* La2Co3IrP4 in No. 115: DFT-r2SCAN quadrupole coupling size (Ir) 73.7 MHz, highest NQR line (Ir) 36.8 MHz
* SrAu2Ga in Pnma: DFT-r2SCAN quadrupole coupling size (Au) 369 MHz, highest NQR line (Au) 199 MHz
* K2AuNbSe4 in Fddd: r2SCAN+rVV10 quadrupole coupling size (Au) 175 MHz, highest NQR line (Au) 87.9 MHz
* LaY6Al2 in No. 12: DFT-r2SCAN quadrupole coupling size (Al) 0.942 MHz, highest NQR line (Al) 0.271 MHz
* CsBiHgCl6 in P312: r2SCAN+rVV10 quadrupole coupling size (Bi) 0.625 MHz, highest NQR line (Bi) 0.104 MHz, field gradient Vzz (Hg) -0.63 ×10²¹ V/m², field gradient's asymmetry (Hg) 0.00, quadrupole coupling size (Hg) 5.92 MHz, highest NQR line (Hg) 2.96 MHz
* BaN in P-1: r2SCAN+rVV10 quadrupole coupling size (N) 0.804 MHz, highest NQR line (N) 0.798 MHz
* Ca2Pd3AuAl4 in No. 115: DFT-r2SCAN quadrupole coupling size (Au) 206 MHz, highest NQR line (Au) 103 MHz
* Rb2OsCl6 in No. 139: r2SCAN+rVV10 quadrupole coupling size (Os) 729 MHz, highest NQR line (Os) 364 MHz
* La2AuGa3Al4 in P-4m2: DFT-r2SCAN quadrupole coupling size (Au) 280 MHz, highest NQR line (Au) 140 MHz
* Co2RuIr2 in No. 164: DFT-r2SCAN quadrupole coupling size (Ru) 5.73 MHz, highest NQR line (Ru) 1.72 MHz, field gradient Vzz (Ir) 3.97 ×10²¹ V/m², field gradient's asymmetry (Ir) 0.00, quadrupole coupling size (Ir) 78.3 MHz, highest NQR line (Ir) 39.2 MHz
* La2IrO6 in No. 14: DFT-r2SCAN quadrupole coupling size (Ir) 136 MHz, highest NQR line (Ir) 76.7 MHz
* CaLa2Al in No. 123: DFT-r2SCAN quadrupole coupling size (La) 31.5 MHz, highest NQR line (La) 6.59 MHz, field gradient's asymmetry (Al) 0.04
* TiPd3Au in P-1: DFT-r2SCAN quadrupole coupling size (Au) 110 MHz, highest NQR line (Au) 59.6 MHz
* Sr2Pd3AuSb4 in No. 115: DFT-r2SCAN quadrupole coupling size (Au) 45.7 MHz, highest NQR line (Au) 22.8 MHz
* BaIr3Ge2 in No. 191: DFT-r2SCAN quadrupole coupling size (Ir) 115 MHz, highest NQR line (Ir) 58.4 MHz
* KHgCdCl5 in No. 15: r2SCAN+rVV10 quadrupole coupling size (Hg) 97.1 MHz, highest NQR line (Hg) 54.3 MHz
* HfIrZn in Cmcm: DFT-r2SCAN quadrupole coupling size (Ir) 29.2 MHz, highest NQR line (Ir) 15.2 MHz
* CoIr in No. 59: DFT-r2SCAN quadrupole coupling size (Ir) 113 MHz, highest NQR line (Ir) 64.9 MHz
* NiIrTe4 in P2/m: r2SCAN+rVV10 quadrupole coupling size (Ir) 179 MHz, highest NQR line (Ir) 94.9 MHz
* Cs2AuBr5 in No. 107: r2SCAN+rVV10 quadrupole coupling size (Au) 71.0 MHz, highest NQR line (Au) 35.5 MHz
* NaOsO2F2 in No. 14: DFT-r2SCAN quadrupole coupling size (Os) 457 MHz, highest NQR line (Os) 231 MHz
* LaIrCuZn in No. 160: DFT-r2SCAN quadrupole coupling size (Ir) 508 MHz, highest NQR line (Ir) 254 MHz
* La2Ir in No. 136: DFT-r2SCAN quadrupole coupling size (Ir) 347 MHz, highest NQR line (Ir) 189 MHz
* RbHgBrCl2 in Cmcm: r2SCAN+rVV10 quadrupole coupling size (Hg) 363 MHz, highest NQR line (Hg) 181 MHz
* SrPtIrO6 in P312: DFT-r2SCAN quadrupole coupling size (Ir) 235 MHz, highest NQR line (Ir) 118 MHz
* La4MnZn in C2/m: DFT-r2SCAN quadrupole coupling size (Zn) 5.77 MHz, highest NQR line (Zn) 1.69 MHz
* Cs2Au2Cd3 in No. 12: DFT-r2SCAN quadrupole coupling size (Au) 358 MHz, highest NQR line (Au) 180 MHz
* Mg2IrIn3 in No. 194: DFT-r2SCAN quadrupole coupling size (Ir) 155 MHz, highest NQR line (Ir) 77.5 MHz
* LiAuCl4 in C2/c: DFT-r2SCAN quadrupole coupling size (Au) 20.5 MHz, highest NQR line (Au) 10.6 MHz
* CaAu2Sn in No. 194: DFT-r2SCAN quadrupole coupling size (Au) 32.4 MHz, highest NQR line (Au) 16.2 MHz
* Ce2GeNbN5 in No. 36: DFT-r2SCAN quadrupole coupling size (Nb) 38.7 MHz, highest NQR line (Nb) 6.45 MHz
* SrIr4SnP2 in No. 123: DFT-r2SCAN quadrupole coupling size (Ir) 429 MHz, highest NQR line (Ir) 225 MHz